Simulation summary

hybrid DFT (HSE06) run on MnPdS2(10-10) surface [R-3m], thickness t = 3.6 Å finished: computed band gap = 0.00 eV
TM run on CaLaPd4Ga2 [P-6m2], (11-20) surface, 4.4 Å film finished: work function = 3.40 eV
HSE12 run on PtPd2Cu9 [P4/mmm] finished: density of states within about 0.4 eV of the Fermi level = 0.221 states/eV per atom
DFT (r2SCAN) run on Ba2HgAsSb [P21/m] finished: lattice constant a = 8.123 Å, lattice constant b = 4.765 Å, lattice constant c = 10.01 Å, density = 6.008 g/cm³, mean distance to the nearest neighbour = 2.872 Å, β of the conventional cell = 106.5 °